crystal & system & method & remark & S 2p ΔBE, initial-state part (with defect minus without, same atom) [eV] & core-hole screening contribution to the S 2p shift with respect to the same atom in the absence of the defect [eV] \\
\hline
amorphous HfO$_2$ film on a monolayer of MoS$_2$ & S atom (bonded to 3 Mo at 2.35 to 2.37 Å; 3.1 Å from the defect's centre; 1.5 Å into the monolayer MoS2 from the other interface) at an S vacancy (charge -2; spin moment 2 μB; 1.5 Å into the monolayer MoS2 from the interface) in a stack & PBEsol ΔSCF on HSE06+D3(BJ) geometries & atoms' shifts narrowly missed their lab check; one small model of the interface & -1.00 & 0.17 \\